Computed values

Compound & Space group & System & experiment & Theory & Result \\
\hline
VNb2TaO8 & Cmm2 & - & - & r2SCAN & lattice constant a 6.700 Å; lattice constant b 6.763 Å; lattice constant c 6.127 Å \\
ordered PbS0.5Se0.5 & Pmmn & As(Se) center, site fraction 1/8 & - & PBE & lattice constant a 4.306 Å; lattice constant b 6.097 Å; lattice constant c 8.617 Å; mean distance from the doped site to its 6 nearest neighbours 3.000 Å; change in volume per atom -1.201 % \\
Be2Zn3Se2Te3 & Cm & - & - & PBE & lattice constant a 7.101 Å; lattice constant b 4.111 Å; lattice constant c 16.92 Å; density 5.125 g/cm³; mean distance to the nearest neighbour 2.429 Å; mean distance from Se to its nearest neighbour 2.225 Å \\
YSc2N3 & P-3m1 & Hf(Sc) center, site fraction 1/8 & - & LDA & lattice constant a 3.226 Å; lattice constant c 7.922 Å; mean distance from the doped site to its 6 nearest neighbours 2.217 Å; change in volume per atom -0.202 % \\
ordered Sn0.5Ge0.5 & P3m1 & As(Ge) center (site 2 of 3), site fraction 1/12 & - & PBEsol & lattice constant a 4.349 Å; lattice constant c 10.63 Å; mean distance from the doped site to its 4 nearest neighbours 2.648 Å; change in volume per atom 0.715 % \\
Ag2Cu2Al & R3m & - & - & PBEsol & lattice constant a 2.785 Å; lattice constant c 32.05 Å \\
hexagonal MnNiGe & - & - & a = 4.066, c = 5.392 Å (Ni2In type) & PBE & lattice constant a 4.077 Å; lattice constant c 5.261 Å \\
ordered Sc0.8Al0.2N & C2/m & - & - & PBEsol & lattice constant a 10.30 Å; lattice constant b 3.111 Å; lattice constant c 7.618 Å; density 4.312 g/cm³; mean distance to the nearest neighbour 2.171 Å; β of the conventional cell 119.2 ° \\